First-principles data

Calculations on K$_2$VW$_5$O$_{18}$ (space group Cmmm) with PBE+U yield a formation enthalpy of -2.28 eV atom⁻¹.